1. clean (101) facet of anatase-phase TiO₂, ordered monolayer of the amine C12H27N (R-NH2 → RNH2*, R = dodecyl), areal density 3.45 nm⁻², 2-molecule supercell: rev-vdW-DF2 (remark: this kind of calculation missed its lab check; such tilts were far too large) average inclination of the tails to the substrate normal 51 °